Calculated properties

Ti3Co3GeSi2 [P-6], +2.4% uniaxial strain along [1-100], other dimensions held by PBEsol => calculated band gap 0.00 eV